{"formula": "a-SiO2 with 4.1 surface OH sites per nm²", "case": "loss peak (mostly the bend of OH bonded to Mo and Si) in the infrared difference spectrum (after less before, reacting groups only, field normal to the surface, 20 cm-1 line width) of the step O-H* + O-MoOCl3* → (O)2MoOCl2* + HCl (earlier: MoOCl4 binds at O-H and loses Cl as HCl), lateral cell size 1.5 nm²", "xc": "r2SCAN+rVV10", "remark": "not checked against measurements; one small patch, and a learned potential made the glass; the product may have lower forms", "infrared intensity lost (per cell, as that of one line of the same height) [km/mol]": 36}